[PBE+D4] AlBP2 [P-6m2]: lowest optical-branch frequency at the BZ center (negative for an imaginary mode) = -274.6 cm^-1